DFT results

## TaMoFe₄ (F4̄3m), Re_Mo, sublattice concentration 1/4
r2SCAN results
ΔE_sub: -0.2 eV

## GaAlB₂As₄ (Amm2), Si_Al, sublattice concentration 1/4
r2SCAN results
ΔE_sub: 1.6 eV

## Rb2Ag2ZrSe2Te2 (C2, No. 5), substitutional potassium on the rubidium site, substitution level 1/8
HSE06 results
ΔE_sub: 0.1 eV

## HfZrCS (P3̄m1), Br_S, sublattice concentration 1/8
SG4 results
remark: doubtful: it includes the strain energy of another functional's geometry
ΔE_sub: 2.2 eV

## Sc₄Te₄Se (C2/m), I_Te (5-fold site), sublattice concentration 1/12
LDA results
remark: doubtful: it includes the strain energy of another functional's geometry
ΔE_sub: 0.1 eV

## Pt₅GaBi (P4/mmm), As_Bi, sublattice concentration 1/4
TM results
ΔE_sub: -0.1 eV

## Sr₂Au₃CuGa₄ (C222), Ge_Ga (site 1 of 3), sublattice concentration 1/12
r2SCAN results
ΔE_sub: 0.3 eV

## titanium trisulfide (TiS₃) (P2₁/m), Zr_Ti, sublattice concentration 1/8
PET-MAD-S 1.6+D3(BJ) (machine-learned potential) results
ΔE_sub: -1.0 eV